Computed values

Task: estimate the HSE06 defect energies in mass action result for 4H-SiC with aluminum doping of 10^18.4 cm⁻³ for a growth temperature of 1850 °C and an anion share of 1.
Answer: log₁₀ of the free-hole density n_h in cm⁻³ 17.34, log10 of the compensating charge concentration in cm⁻³ 13.05 and dopant supersaturation -1.15 eV